Al2As3Ga2Sb [Pm] | HSE06 (remark: doubtful: it includes the strain energy of another functional's geometry) | excess enthalpy over a mechanical mixture of R3m GaAlSb2 and R3m GaAlAs2: 20.87 meV atom⁻¹
Al2AsGa2Sb3 [R3m] | PET-MAD-S 1.6 (machine-learned potential) (remark: doubtful: the cell and its end members may not have kept one structure) | excess enthalpy over a mechanical mixture of R3m GaAlSb2 and R3m GaAlAs2: 15.64 meV atom⁻¹
GaAlSbAs [Pm] | PET-MAD-S 1.6 (machine-learned potential) | excess enthalpy over a mechanical mixture of R3m GaAlSb2 and R3m GaAlAs2: 31.50 meV atom⁻¹
Al4AsGa4Sb7 [R3m] | PBEsol | excess enthalpy over a mechanical mixture of R3m GaAlSb2 and R3m GaAlAs2: 8.590 meV atom⁻¹